Calculated properties

Ir1 V1 (No. 12) / AM05 / N(E) within ~0.4 eV of E$_{F}$ 1.074 states/eV per atom
Al4 Hf1 V2 (No. 139) / PBEsol / N(E) within ~0.4 eV of E$_{F}$ 0.581 states/eV per atom / maximum zone-centre vibrational frequency of the computational cell 415.0 cm^-1